r²SCAN gives a Zn atom (bonded to 4 O; 3.26 Å from the defect) at an O vacancy holding two H (charge +2; as one H on metal and a hydroxyl; the missing O was bonded to 1 In and 2 Ga; nearest metals Ga at 1.9 Å, Ga at 2.1 Å, In at 2.3 Å, Zn at 2.9 Å and Zn at 3.1 Å) in am-InGaZnO$_4$ (remark: such values missed their lab check; a learned potential made the glass; includes a lasting rearrangement of the glass) a QCC C_Q for Zn-67 of 23.3 MHz and an asymmetry parameter of the nuclear quadrupole interaction of 0.67.